{"compound": "protonolysis reaction MoF6(g) + HI(g) → MoF5I(g) + HF(g)", "method": "ωB97X-D3(BJ)", "entropy of reaction at 298 K and 1 bar [J/(mol K)]": 12.8, "ZPE contribution to the enthalpy of reaction [kJ mol⁻¹]": 4.7}
{"compound": "gas-phase silylation Pt(acac)2 + Si2H6 → Pt(SiH3)(acac) + SiH3OC(CH3)(CHC(CH3)(O))", "system": "acac: acetylacetonate", "method": "ωB97X-D3(BJ)", "remark": "a species has a lower, rearranged form", "entropy of reaction at 298 K and 1 bar [J/(mol K)]": 61.4, "ZPE contribution to the enthalpy of reaction [kJ mol⁻¹]": -5.1}
{"compound": "vapor-phase conversion of WBr5 and BH3 into WHBr4 and BH2Br by exchange of ligands", "method": "ωB97X-D3(BJ)", "entropy of reaction at 298 K and 1 bar [J/(mol K)]": 24.9, "ZPE contribution to the enthalpy of reaction [kJ mol⁻¹]": 4.3}
{"compound": "vapor-phase conversion of Al(CH3)2Cl and BH3 into AlH(CH3)Cl and BH2CH3 by exchange of ligands", "method": "ωB97X-D3(BJ)", "entropy of reaction at 298 K and 1 bar [J/(mol K)]": 17.8, "ZPE contribution to the enthalpy of reaction [kJ mol⁻¹]": 1.9}
{"compound": "gas-phase silyl group transfer between CuI and SiH4 producing Cu(SiH3) and HI", "method": "ωB97X-D3(BJ)", "entropy of reaction at 298 K and 1 bar [J/(mol K)]": 11.0, "ZPE contribution to the enthalpy of reaction [kJ mol⁻¹]": -6.2}
{"compound": "vapor-phase conversion of SiHCl3 and Si2H6 into SiH2Cl2 and SiH3SiH2Cl by exchange of ligands", "method": "ωB97X-D3(BJ)", "entropy of reaction at 298 K and 1 bar [J/(mol K)]": 20.4, "ZPE contribution to the enthalpy of reaction [kJ mol⁻¹]": 2.2}
{"compound": "gas-phase protolysis Pt(MeCp)(CH3)3 + HCl → Pt(CH3)3Cl + MeCpH", "system": "MeCpH: 1-methylcyclopentadiene", "method": "ωB97X-D3(BJ)", "entropy of reaction at 298 K and 1 bar [J/(mol K)]": 47.0, "ZPE contribution to the enthalpy of reaction [kJ mol⁻¹]": 7.8}
{"compound": "abstraction reaction SiH(CH3)3 + O → Si(CH3)3 + OH in the gas phase", "method": "ωB97X-D3(BJ)", "entropy of reaction at 298 K and 1 bar [J/(mol K)]": 28.4, "ZPE contribution to the enthalpy of reaction [kJ mol⁻¹]": -2.2}